Simulation summary

Calculations on the (11-20) face of hexagonal AgAl (space group P-6m2, No. 187) (5.8 Å film) with WC (remark: doubtful: it includes the strain energy of another functional's geometry) yield an E$_{surf}$ of 1.17 J/m2.
With GGA-PBEsol, we obtain for the (111) surface of AuSn2 (space group Fm-3m) (3.9 Å film) an E$_{surf}$ of 0.45 J/m2.
With BLYP, we obtain for the (11-20) surface of Pb5S4Se (space group R-3m) (4.3 Å film) (remark: doubtful: it includes the strain energy of another functional's geometry) an E$_{surf}$ of 0.07 J/m2.
Calculations on the (010) surface of In4AlP4Sb (space group Cm) (6.3 Å film) with GGA-PBE yield an E$_{surf}$ of 0.57 J/m2.
Calculations on the (001) face of rock-salt magnesium selenide (space group Fm-3m, No. 225) (13.6 Å film) with GGA-PBEsol yield an E$_{surf}$ of 0.41 J/m2.
With DFT-LDA, we obtain for the (010) face of orthorhombic HfTa$_{3}$ (space group Cmmm, No. 65) (9.5 Å film) (remark: doubtful: it includes the strain energy of another functional's geometry) an E$_{surf}$ of 2.32 J/m2.
Calculations on the (11-20) surface of wurtzite InSb (space group P63mc) (4.7 Å film) with SevenNet-0 (machine-learned potential) yield an E$_{surf}$ of 0.27 J/m2.
With r²SCAN, we obtain for the (110) face of tetragonal V$_{2}$MnFe (space group P4/mmm, No. 123) (8.0 Å film) (remark: doubtful) an E$_{surf}$ of 3.98 J/m2.
Calculations on the (110) face of rock-salt zinc oxide (space group Fm-3m, No. 225) (6.0 Å film) with PET-MAD-S 1.6 (machine-learned potential) yield an E$_{surf}$ of 1.69 J/m2.
Calculations on the (0001) surface of AuAg3 (space group P63/mmc) (4.7 Å film) with DFT-LDA (remark: doubtful: it includes the strain energy of another functional's geometry) yield an E$_{surf}$ of 1.16 J/m2.
With GGA-PBE, we obtain for the (010) face of orthorhombic MgCdZn$_{2}$O$_{4}$ (space group Amm2, No. 38) (4.0 Å film) an E$_{surf}$ of 2.37 J/m2.
Calculations on the (001) face of monoclinic MgPb (space group C2/m, No. 12) (21.4 Å film) with GGA-PBE yield an E$_{surf}$ of 0.36 J/m2.
Calculations on the (0001) face of trigonal LiAg$_{2}$ (space group P-3m1, No. 164) (6.9 Å film) with GGA-PBE yield an E$_{surf}$ of 0.57 J/m2.
Calculations on the (11-20) surface of Ga3Al2P4As (space group R3m) (3.9 Å film) with r2SCAN+D3(BJ)-ATM (remark: doubtful: it includes the strain energy of another functional's geometry) yield an E$_{surf}$ of 0.82 J/m2.
Calculations on the (11-20) surface of AgCuAl (space group R3m) (5.7 Å film) with PET-MAD-S 1.6 (machine-learned potential) yield an E$_{surf}$ of 1.19 J/m2.
Calculations on the (100) face of orthorhombic ordered TiSi$_{0.5}$Ge$_{0.5}$ (space group Pmn2$_{1}$, No. 31) (7.3 Å film) with BLYP yield an E$_{surf}$ of 1.17 J/m2.
With GGA-PBEsol, we obtain for the (100) face of tetragonal ZrOSe (space group P4/nmm, No. 129) (9.1 Å film) an E$_{surf}$ of 1.06 J/m2.
Calculations on the (100) face of tetragonal SrCu$_{2}$Sb$_{2}$ (space group P4/nmm, No. 129) (9.1 Å film) with PET-OMAD-S (machine-learned potential) yield an E$_{surf}$ of 0.63 J/m2.
With GGA-PBE, we obtain for the (11-20) surface of RuIr (space group R-3m) (8.1 Å film) an E$_{surf}$ of 2.93 J/m2.
With PET-OMat-S (machine-learned potential), we obtain for the (110) face of cubic Li$_{2}$AgPd (space group Fm-3m, No. 225) (6.3 Å film) an E$_{surf}$ of 0.77 J/m2.
With PET-OMAD-S (machine-learned potential), we obtain for the (11-20) face of L11 silver antimony telluride (4.4 Å film) an E$_{surf}$ of 0.28 J/m2.
Calculations on the (110) face of cubic MnCoSn$_{2}$ (space group Fm-3m, No. 225) (8.9 Å film) with MACE-MPA-0 (machine-learned potential) (remark: not the ground state) yield an E$_{surf}$ of 0.34 J/m2.
With r²SCAN, we obtain for the (110) face of cubic copper (space group Fm-3m, No. 225) (3.8 Å film) (remark: doubtful: it includes the strain energy of another functional's geometry) an E$_{surf}$ of 1.78 J/m2. Measurements on Cu (Fm-3m) find a mean surface energy of 1.73 J/m² (at high temperature, zero creep).
Calculations on the (11-20) face of trigonal ordered InP$_{0.5}$Sb$_{0.5}$ (space group P3m1, No. 156) (6.7 Å film) with PET-MAD-S 1.6 (machine-learned potential) yield an E$_{surf}$ of 0.47 J/m2.
Calculations on the (100) face of tetragonal SnPbSeTe (space group P4/nmm, No. 129) (6.6 Å film) with GGA-PBEsol yield an E$_{surf}$ of 0.46 J/m2.
Calculations on the (100) surface of TiNbO4 (space group P-421m) (9.4 Å film) with MACE-MPA-0 (machine-learned potential) yield an E$_{surf}$ of 0.60 J/m2.
Calculations on the (11-20) face of trigonal Ga$_{2}$AlAsSb$_{2}$ (space group P3m1, No. 156) (6.4 Å film) with DFT-LDA (remark: doubtful: it includes the strain energy of another functional's geometry) yield an E$_{surf}$ of 0.70 J/m2.
With GGA-PBEsol, we obtain for the (0001) surface of β-MoSi2 (space group P6222) (6.6 Å film) an E$_{surf}$ of 2.32 J/m2.
With EAM (force field), we obtain for the (010) face of B33 ZrNi (space group Cmcm, No. 63) (5.0 Å film) an E$_{surf}$ of 2.04 J/m2.
Calculations on the (100) face of tetragonal Lu$_{2}$Si$_{3}$N$_{4}$O$_{3}$ (space group P-42$_{1}$m, No. 113) (3.8 Å film) with r²SCAN yield an E$_{surf}$ of 1.95 J/m2.
With DFT-LDA, we obtain for the (10-10) face of hcp palladium (11.8 Å film) (remark: doubtful: it includes the strain energy of another functional's geometry) an E$_{surf}$ of 1.88 J/m2. In the lab, Pd (fcc, Fm-3m) shows a mean surface energy of 2.1 J/m².
Calculations on the (10-10) face of rhombohedral CoNi (space group R-3m, No. 166) (5.6 Å film) with PET-OMat-S (machine-learned potential) yield an E$_{surf}$ of 2.45 J/m2.